DFT results

gaseous MoCl5(hmds), name: (bis(trimethylsilyl)amido)pentachloromolybdenum; ωB97M-V//ωB97X-D3(BJ) (remark: not checked against measurements; far from the other functionals); EA (vertical) 3.86 eV; electron affinity E(optimized neutral) − E(optimized anion) 4.45 eV; anion vertical electron detachment energy (VEDE) 4.73 eV
N diffusion toward the surface at the Si-terminated (021) face of C49-phase TiSi2, axes a < c < b, the most weakly bound atom of an adsorbed layer of 9.8 N atoms/nm² (8 per cell), with the others left on the surface, from its most stable site up to 2.37 Å deep to that on the surface; rev-vdW-DF2 (remark: not checked against measurements; the real surface would probably be partly covered by its own adatoms; the layer reconstructs the surface, and other reconstructions may be lower; a whole plane shifted sideways, so it may depend on the slab's size; a lower route may have been missed; the highest saddle may be that of a move along the surface); overall ΔE‡ (no ZPE correction) 0.57 eV
monoclinic HfO2 [P21/c], complex of titanium incorporated on the hafnium sublattice and a hydrogen interstitial defect (Ti_Hf–H_i), C1-symmetric defect with net charge 0; HSE06 at r2SCAN's lattice; H-O bond distance at the defect site 0.982 Å; H...O separation between the hydrogen of the defect and the closest acceptor it points towards 1.802 Å
a-InGaZnO (In:Ga:Zn = 2:3:1), Ga atom (bonded to 4 O; 3.28 Å from the defect) at interstitial H (charge +1; as a hydroxyl; nearest metals Ga at 2.5 Å, In at 2.6 Å, Zn at 2.7 Å, In at 2.8 Å and Ga at 2.8 Å); HSE06 on r2SCAN geometries (remark: such values missed their lab check; a learned potential made the glass); quadrupole interaction constant C_Q of the ⁷¹Ga nucleus -16.2 MHz
hydroxylated α-Al2O3(0001) termination with 15.3 μ-OH/nm², N atom (bonded to 3 C and Al) of intact adsorbed AlH3(NEtMe2), surface coverage 0.73 nm⁻²; PBEsol ΔSCF on r2SCAN+rVV10 geometries (remark: its lab check passed, but had no case like this); EB(N 1s) (adsorbate-free surface E_vac = 0, calibrated to one experimental line) 404.86 eV
the aqueous cleavage of the Si-N bond of Si(CH2SiH3)(OH)2-NHSiH3 (a cluster model of SiCN) by F⁻ with NH4⁺, 3 further explicit waters, etchant at 1 mol/L, its parts already together, associative path; LC-ωPBE-D3(BJ)/SMD//B3LYP-D4 (remark: this method missed its lab check; in ωB97M-V/SMD it lies below a neighboring minimum, so is no barrier from that side); Gibbs free energy of TS3 (H transfer) relative to the separated reactants at 25 °C 33.9 kJ/mol; G(TS4) − G(separated reactants) for Si-N cleavage at 25 °C 39.2 kJ/mol
adsorbate-free Mo (110) facet, C atom (bonded to H, 2 C and Ru, and to Mo of the surface) of intact adsorbed Ru(EtCp)2, surface coverage 0.89 nm⁻²; r2SCAN ΔSCF on r2SCAN+rVV10 geometries (remark: its lab check passed, but had no case like this; partly dissociated, with a bond stretched by over 18%); EB(C 1s) (EF = 0, calibrated to one experimental line) 284.18 eV
adsorbed MoF6 on a bare β-Si3N4 (0001) surface, non-dissociative adsorption, θ = 0.67 nm⁻²; RPBE-D3//r2SCAN+rVV10 (remark: not checked against measurements; partly dissociated, with a bond stretched by over 18%; the gap nearly closes, so it's sensitive to the cell and method; the surface is metastable, as it has a lower form; at best metastable, as a reacted form is lower in r2SCAN+rVV10); adsorbate binding energy Eb (more negative = stronger binding) -1.51 eV
OH-covered a-SiO2 with 4.1 OH nm⁻², reaction O-H* + O-Fe(iPr-amd)* → (O)2Fe* + HiPr-amd (later ligand exchange; following O-H* + Fe(iPr-amd)2 → O-Fe(iPr-amd)* + HiPr-amd; the grafted Fe is bonded to one O of the surface; iPr-amd = N,N'-diisopropylacetamidinato), surface supercell of 1.45 nm²; RPBE//r2SCAN+rVV10 (remark: r2SCAN+rVV10 missed its lab check on barriers; a lower path may exist; may be largely strain; one patch of a glass that a learned potential made); activation energy barrier (Ea) 0.27 eV; ΔE‡_rev (adsorbed products) 0.61 eV; Ea,overall incl. desorption (largest energy increase from any state to a later one) 0.65 eV
rhombohedral BaTiO3, ruthenium incorporated on the titanium sublattice (Ru_Ti); DD-RSH-CAM; shortest Ru–O bond length, q = 0 1.86 Å; ruthenium displacement from the lattice site in the 0 charge state 0.16 Å; shortest Ru–O bond length, q = -1 2.03 Å; ruthenium displacement from the lattice site in the -1 charge state 0.29 Å; shortest Ru–O bond length, q = -2 2.14 Å; ruthenium displacement from the lattice site in the -2 charge state 0.16 Å
In2O3 in the amorphous state, O atom (bonded to 3 In; 3.30 Å from the defect) at an O vacancy holding one H (charge +1; as H on metal; the missing O was bonded to 4 In; nearest metals In at 2.3 Å, In at 2.4 Å, In at 2.5 Å, In at 2.6 Å and In at 3.5 Å); LAK on r2SCAN geometries (remark: such values missed their lab check; a learned potential made the glass); ¹⁷O NMR quadrupolar coupling parameter C_Q 4.92 MHz
gas-phase ligand exchange NbCp(CO)4 + AlH3 → NbH(CO)4 + AlH2Cp; transition-state theory with Eckart tunneling on ωB97M-V//ωB97X-D3(BJ) (remark: not checked against measurements; in ωB97M-V at 300 °C it's limited by the products' separation, so only an upper bound); log10(k∞/cm³ molecule⁻¹ s⁻¹) at 100 °C -39.8; log10(k∞/cm³ molecule⁻¹ s⁻¹) at 200 °C -32.7; log10(k∞/cm³ molecule⁻¹ s⁻¹) at 300 °C -28.1; log10(k∞/cm³ molecule⁻¹ s⁻¹) at 400 °C -24.9